We ran dielectric-dependent PBE0 on a-Hf₀.₆Sc₀.₄O₁.₃₁N₀.₃₃/GaN (remark: a learned potential made the glass) and found that its theoretical insulator gap is 4.583 eV.
When a-In₀.₈Si₀.₂O₁.₆/GaN is calculated with dielectric-dependent PBE0 (remark: a learned potential made the glass), the theoretical insulator gap is 3.498 eV.
When a-Al₀.₈La₀.₂O₁.₀₉N₀.₂₇/4H-SiC is calculated with dielectric-dependent PBE0 (remark: a learned potential made the glass), the theoretical insulator gap is 5.297 eV.
We ran dielectric-dependent PBE0 on a-Si₀.₆Ho₀.₄O₁.₈/Si (remark: a learned potential made the glass; this method failed its lab check; 4f levels left out) and found that its theoretical insulator gap is 7.714 eV.
We ran dielectric-dependent PBE0 on amorphous P0.8Y0.2O2.3 on 3C-SiC (remark: a learned potential made the glass; this method failed its lab check) and found that its theoretical insulator gap is 9.274 eV.
When a-Ti₀.₇Ta₀.₃O₂.₁₅/GaN is calculated with dielectric-dependent PBE0 (remark: a learned potential made the glass), the theoretical insulator gap is 4.877 eV.
We ran dielectric-dependent PBE0 on a-Ta₀.₈Si₀.₂O₁.₄₆N₀.₆₃/Si (remark: a learned potential made the glass; this method failed its lab check) and found that its theoretical insulator gap is 4.129 eV.
We ran dielectric-dependent PBE0 on a-Ti₀.₅Y₀.₅O₁.₂₇N₀.₃₂/1L-MoS₂ (remark: a learned potential made the glass; this method failed its lab check) and found that its theoretical insulator gap is 4.243 eV.